First-principles data

Task: estimate the r2SCAN meta-GGA result for TlCoNbS3 (space group P21/m, No. 11).
Answer: Co–S nearest-neighbor distance 2.24 Å, Nb–S nearest-neighbor distance 2.41 Å and Tl–S nearest-neighbor distance 3.06 Å

Q: What does r2SCAN meta-GGA give for VSnSb (space group Fddd, No. 70)?
A: The shortest V–V bond length is 2.72 Å, the V–Sn nearest-neighbor distance is 2.84 Å and the V–Sb nearest-neighbor distance is 2.85 Å.

Q: What does r2SCAN meta-GGA give for Cs2(AsF6)Cl (space group R-3m, No. 166)?
A: The As–F nearest-neighbor distance is 1.74 Å, the Cs–F nearest-neighbor distance is 3.18 Å and the Cs–Cl nearest-neighbor distance is 3.62 Å.

Task: estimate the r2SCAN+rVV10 result for Na2MgThTe4 (space group P2/m, No. 10).
Answer: Mg–Te nearest-neighbor distance 3.02 Å, Th–Te nearest-neighbor distance 3.10 Å and Na–Te nearest-neighbor distance 3.17 Å

Q: What does r2SCAN+rVV10 give for HgBeTe2 (space group Cm, No. 8)?
A: The Be–Te nearest-neighbor distance is 2.42 Å and the Hg–Te nearest-neighbor distance is 2.80 Å.

Q: What does r2SCAN meta-GGA give for Ti4VIr5 (space group Pmmm, No. 47)?
A: The shortest V–V bond length is 2.54 Å, the Ti–Ir nearest-neighbor distance is 2.61 Å and the V–Ir nearest-neighbor distance is 2.65 Å.

Q: What does r2SCAN meta-GGA give for Ti4Ru3Ga (space group P4/mmm, No. 123)?
A: The Ti–Ru nearest-neighbor distance is 2.63 Å and the Ti–Ga nearest-neighbor distance is 2.72 Å.

Task: estimate the r2SCAN meta-GGA result for Ti5CoGa4 (space group P4/mmm, No. 123).
Answer: Ti–Co nearest-neighbor distance 2.56 Å and Ti–Ga nearest-neighbor distance 2.78 Å

Task: estimate the r2SCAN meta-GGA result for calcium magnesium silicide (space group Pnma, No. 62).
Answer: Mg–Si nearest-neighbor distance 2.73 Å and Ca–Si nearest-neighbor distance 3.08 Å

Task: estimate the r2SCAN meta-GGA result for Y5RhAg4 (space group P4/mmm, No. 123).
Answer: Y–Rh nearest-neighbor distance 3.00 Å and Y–Ag nearest-neighbor distance 3.12 Å

Task: estimate the r2SCAN+U result for CuMg2(PO4)2 (space group P-1).
Answer: P–O nearest-neighbor distance 1.51 Å, Cu–O nearest-neighbor distance 1.92 Å and Mg–O nearest-neighbor distance 1.99 Å

Task: estimate the r2SCAN meta-GGA result for Sc2PdZn3 (space group Fmmm, No. 69).
Answer: shortest Zn–Zn bond length 2.49 Å, Pd–Zn nearest-neighbor distance 2.56 Å and Sc–Pd nearest-neighbor distance 2.93 Å

Q: What does r2SCAN meta-GGA give for LaPd5Ga2 (space group Immm, No. 71)?
A: The Pd–Ga nearest-neighbor distance is 2.43 Å and the La–Pd nearest-neighbor distance is 3.27 Å.

Q: What does r2SCAN meta-GGA give for Ta2CrRu5B2 (space group P4/mbm, No. 127)?
A: The Ru–B nearest-neighbor distance is 2.16 Å, the Cr–Ru nearest-neighbor distance is 2.57 Å and the Ta–B nearest-neighbor distance is 2.60 Å.

Task: estimate the r2SCAN meta-GGA result for TiFeCo2 (space group Fm-3m, No. 225).
Answer: Fe–Co nearest-neighbor distance 2.52 Å and Ti–Co nearest-neighbor distance 2.52 Å

Q: What does r2SCAN meta-GGA give for Pd5Pt4In4 (space group I4/m)?
A: The Pd–In nearest-neighbor distance is 2.71 Å and the Pt–In nearest-neighbor distance is 2.77 Å.

Q: What does r2SCAN meta-GGA give for Zr2NiCu (space group Pm, No. 6)?
A: The Ni–Cu nearest-neighbor distance is 2.58 Å, the Zr–Ni nearest-neighbor distance is 2.67 Å and the Zr–Cu nearest-neighbor distance is 2.68 Å.

Task: estimate the r2SCAN meta-GGA result for Hf2MoAl (space group P4/mmm).
Answer: Hf–Mo nearest-neighbor distance 2.85 Å and Hf–Al nearest-neighbor distance 2.94 Å

Task: estimate the r2SCAN meta-GGA result for Hf2Fe2CoRhAl2 (space group P-4m2, No. 115).
Answer: Hf–Co nearest-neighbor distance 2.59 Å, Hf–Fe nearest-neighbor distance 2.59 Å, Fe–Al nearest-neighbor distance 2.61 Å and Rh–Al nearest-neighbor distance 2.62 Å

Task: estimate the r2SCAN+rVV10 result for C22H15NOS (space group P-1, No. 2).
Answer: C–H nearest-neighbor distance 1.08 Å, C–N nearest-neighbor distance 1.31 Å, C–O nearest-neighbor distance 1.35 Å, shortest C–C bond length 1.37 Å and C–S nearest-neighbor distance 1.72 Å

Q: What does r2SCAN meta-GGA give for La2Pd4CuSi3 (space group P-4m2, No. 115)?
A: The Pd–Si nearest-neighbor distance is 2.42 Å, the Pd–Cu nearest-neighbor distance is 2.50 Å and the La–Cu nearest-neighbor distance is 3.21 Å.

Q: What does r2SCAN meta-GGA give for Ba2Ir3As4 (space group Fmmm, No. 69)?
A: The Ir–As nearest-neighbor distance is 2.46 Å and the Ba–As nearest-neighbor distance is 3.40 Å.

Task: estimate the r2SCAN meta-GGA result for Ba2RuO2Se2 (space group C2/m, No. 12).
Answer: Ru–O nearest-neighbor distance 1.93 Å, Ba–O nearest-neighbor distance 2.55 Å and Ru–Se nearest-neighbor distance 2.64 Å

Task: estimate the r2SCAN meta-GGA result for RbMnBeAs2 (space group I-4m2, No. 119).
Answer: Be–As nearest-neighbor distance 2.43 Å, Mn–As nearest-neighbor distance 2.43 Å and Rb–As nearest-neighbor distance 3.59 Å